With r2SCAN ΔSCF, we obtain for an O atom (neighbours Ga at 1.80 Å (which has 4 O), Zn at 1.90 Å (4 O), Zn at 1.98 Å (4 O); 3.23 Å from the defect) at an O vacancy holding one H (charge +1; as H on metal; the missing O was bonded to 2 Ga and 1 Zn; nearest metals Ga at 2.1 Å, Zn at 2.3 Å, Ga at 2.4 Å, Ga at 3.0 Å and Zn at 3.2 Å) in amorphous Ga-Zn oxide (Ga:Zn = 1:2) (remark: not checked against measurements; a learned potential made the glass; includes a lasting rearrangement of the glass; without the cell's charged background, about 0.2 eV higher per unit of positive charge) an O 1s core-level binding energy shift relative to the O average in the defect-free film of -0.63 eV.